Simulation summary

r2SCAN+SOC gives the (010) face of GaAl2P2Sb (Cm) (6.0 Å slab) a conduction band minimum below the vacuum level of 4.94 eV.
WC gives MgCu2-type ScAl2 a D(E) averaged from about 0.4 eV below to about 0.4 eV above EF of 0.554 states/eV per atom.
DFT (LDA) predicts that the Zr_W defect in VWCr2 (P4/mmm) (site fraction 1/8) (remark: doubtful: the average over energy may be far from the value at the Fermi level itself, and can even change the other way) has a D(E) averaged from about 0.4 eV below to about 0.4 eV above EF of 0.726 states/eV per atom.
rev-vdW-DF2 predicts that titanium monotelluride (P4/nmm) (remark: doubtful: it relaxed to a cell whose proportions differ from the given one's by over 8%) has a D(E) averaged from about 0.4 eV below to about 0.4 eV above EF of 0.800 states/eV per atom.
DFT-PBEsol predicts that the (100) surface of SmScGe (I4/mmm) (4.3 Å film) has an average nearest-neighbor distance ⟨dNN⟩ of 2.776 Å, a height difference between the highest and lowest nuclei in the film of 3.035 Å and a minimum interatomic distance of 2.624 Å.
DFT-PBEsol predicts that the (11-20) face of Ga3AlAs4 (P3m1) (10.0 Å slab) has a surface energy per unit area of 0.63 J/m^2.
DFT-PBEsol gives Pt8Sn (I4/mmm) a D(E) averaged from about 0.2 eV below to about 0.2 eV above EF of 0.979 states/eV per atom.
rev-vdW-DF2 predicts that the (100) face of Pd7InGe2 (I4/mmm) (8.0 Å slab) (remark: doubtful: it includes the strain energy of another functional's geometry) has a surface energy per unit area of 1.44 J/m^2.
MS1 predicts that Al2YBiO6 (Cm) has a hole effective mass mh* harmonically averaged over directions of 1.532 m_e.
r2SCAN+SOC gives the (010) surface of Au2GaSn2 (Cmc21) (19.4 Å film) a work function Φ of 4.34 eV.
DFT (r2SCAN) predicts that the (010) surface of Mg3LaY2Ir3 (Amm2) (18.8 Å film) has a surface energy per unit area of 1.31 J/m^2.
DFT (r2SCAN) gives Ba2SrTi3O9 (Cmm2) a unit-cell edge length a of 5.605 Å, a b lattice parameter of 16.80 Å and a c of 4.016 Å.